Calculated properties

B4PAsSb2 (space group Amm2), +1.5% biaxial strain in the (010) plane
functional: GGA-PBEsol
remark: without LO-TO splitting
maximum zone-center phonon frequency (no LO-TO splitting): 680 cm-1

rhombohedral Mg2SbN (space group R-3m, No. 166)
functional: HSE06
bulk modulus B0: 82 GPa

Rb2TlKH4 (space group Cmmm), on the lattice of CsRb2KH4
functional: r²SCAN
lowest zone-center optical phonon frequency (negative if imaginary): -242.1 cm-1

rhombohedral Cs2SeN2 (space group R-3m, No. 166)
functional: PET-MAD-S 1.6+D3(BJ) (machine-learned potential)
lowest zone-center optical phonon frequency (negative if imaginary): 60.06 cm-1

Hf3Si4C7 (space group R3m)
functional: r²SCAN
D_calc: 6.858 g/cm³
average nearest-neighbor distance: 1.961 Å
cell length a: 3.261 Å
c lattice constant: 57.71 Å
average Hf-site bond length (4 nearest neighbors): 2.117 Å

tetragonal LaAg2Al2 (space group I4/mmm, No. 139), at 6 GPa
functional: HSEsol
density of states within about 0.2 eV of the Fermi energy: 0.429 states/eV per atom

Cd3BiI3 (space group Pm)
functional: r²SCAN
harmonic average of the effective mass of holes over crystal directions: 0.131 mₑ
Hill shear modulus: 4.65 GPa
polycrystalline Young's modulus (Hill): 12.35 GPa
VRH Poisson's ratio: 0.328
isotropic aggregate VP: 1.889 km/s

tetragonal In2AlN3 (space group I-4m2, No. 119), (001)-plane biaxial strain: -0.75%
functional: evGW0@PBEsol
calculated lowest direct bandgap: 1.214 eV